| formula | space group | system | theory | remark | result | measured |
|---|---|---|---|---|---|---|
| rhombohedral Bi8Te9 | R-3m, no. 166 | uniaxial strain ε = +2.25% along [11-20] | PBE+D4 | - | calculated E_gap 0.00 eV | - |
| tetragonal YFe2B2 | I4/mmm, no. 139 | - | PBE | - | formation energy from the elements -0.44 eV/atom | - |
| hexagonal WSeTe | P63mc, no. 186 | - | PET-OMat-S+D3(BJ) (machine-learned potential) | - | atomic volume 22.1 A^3/atom | - |
| cubic Ti6Ni16Ge7 | Fm-3m, no. 225 | - | PBE | - | a-axis length 11.38 angstrom | a = 11.421 Å (Mg6Cu16Si7 type) |
| rhombohedral ScB4N5 | R3m, no. 160 | - | PBE | - | mass density 3.595 g/cm3; average nearest-neighbor distance 1.608 angstrom; a-axis length 2.697 angstrom; c-axis length 34.80 angstrom; average of the 4 shortest interatomic distances from the Sc site 1.994 angstrom | - |
| SbBN2 | P-3m1 | - | rev-vdW-DF2 | without LO-TO splitting | highest-frequency Γ mode without LO–TO splitting 734 1/cm | - |
| vanadium disulfide | - | 2D slab, uniaxial strain of -1.5% parallel to the shortest primitive vector | LDA | doubtful | vacuum work function 6.21 eV | - |
| PdTaNbS6 | - | sheet | rVV10 | - | vacuum work function 5.59 eV | - |
| hexagonal tantalum diboride | - | P = 6 GPa | PBE | - | ρλ figure of merit for basal-plane transport 5.827 10⁻¹⁶ Ω m²; ρ_0 × λ (∥ c) 5.578 10⁻¹⁶ Ω m² | - |
| rhombohedral In4B3P7 | R3m, no. 160 | - | PBE+D3(BJ) | - | calculated E_gap 0.00 eV | - |
| trigonal GaB3N2As2 | P3m1, no. 156 | - | GFN1-xTB (tight binding) | - | bulk modulus B 161 GPa | - |
| orthorhombic ordered TiSi0.5Ge0.5 | Pmmm, no. 47 | - | PBE | - | a-axis length 3.666 angstrom; lattice parameter b 3.792 angstrom; c-axis length 4.444 angstrom; mass density 5.281 g/cm3; average nearest-neighbor distance 2.637 angstrom; minimum distance from Ti to its nearest neighbors 2.637 angstrom | - |
| Sn3S2Se | P2/m | on the lattice of Pb3S2Se | PBEsol | - | average nearest-neighbor distance 2.964 angstrom; average of the 6 shortest interatomic distances from the Sn site 2.981 angstrom | - |
| trigonal ordered Si0.5Ge0.5 | P3m1, no. 156 | uniaxial strain ε = -0.75% along [0001] | SCAN | - | atomic volume 21.2 A^3/atom | - |
| cubic thallium | Im-3m, no. 229 | - | PBEsol | - | mass density 11.89 g/cm3; average nearest-neighbor distance 3.335 angstrom; a-axis length 3.851 angstrom; smallest separation between any thallium atom and another atom 3.335 angstrom | density 11.75 g/cm³ (β, bcc, high-temperature phase, actual measurement temperature unclear), a = 3.879 Å (β (bcc, W type), phase stable above 503 K) |
| Ba3Co4Ge16 | I4/mmm | - | PBE | - | highest spin moment of any atom 0.000 μ_B | - |
| monoclinic sodium nickel oxide | P21/c, no. 14 | - | PBEsol | - | a-axis length 5.403 angstrom; lattice parameter b 3.006 angstrom; c-axis length 5.036 angstrom; mass density 4.824 g/cm3; average nearest-neighbor distance 2.001 angstrom; lattice angle β of the conventional cell 106.9 degrees | NaNiO2 (monoclinic low-temperature form, C2/m): density 4.72 g/cm³ |
| trigonal InGa3Al2N6 | P3m1, no. 156 | - | PBE | - | calculated E_gap 1.05 eV | - |
| tetragonal palladium disulfide | I41/amd, no. 141 | - | r2SCAN | doubtful: it includes the strain energy of another functional's geometry | formation energy from the elements 0.10 eV/atom | PdS2 (Pbca): formation enthalpy -81.2 kJ/mol (298 K) |
| Sn2GeZnO4 | - | 2D slab | PBEsol | doubtful | electron affinity χ 2.38 eV | - |
| orthorhombic WMo2VS8 | Pmm2, no. 25 | -2.25% (100) biaxial strain | PBE | - | N(E) within ~0.4 eV of E_F 0.243 states/eV per atom | - |
| GaAl2PAs2 | Cm | - | r2SCAN | - | calculated E_gap 1.77 eV | - |
| tetragonal CsMn2P2 | I4/mmm, no. 139 | ferromagnetic (001) planes stacked antiferromagnetically | r2SCAN | doubtful: it includes the strain energy of another functional's geometry | E − E_FM (FM-initialized reference) -1.13 meV per Mn atom | - |
| trigonal ordered GaP0.5As0.5 | P3m1, no. 156 | P = 3 GPa | PBEsol | - | atomic volume 20.6 A^3/atom | - |